DFT results

Q: What does r²SCAN give for tetragonal AuMg2Pt in P4/mmm?
A: The 5d-projected electron count per Pt site in the occupied bands is 9.4, the occupied Pt 5d band centre relative to EF is -3.20 eV, the 5d-projected electron count per Au site in the occupied bands is 9.8 and the occupied Au 5d band centre relative to EF is -5.29 eV.

Task: estimate the r²SCAN result for Sc6Ru5Sn in Immm.
Answer: 5p-projected electron count per Sn site in the occupied bands 3.1 and occupied Sn 5p band centre relative to EF -3.05 eV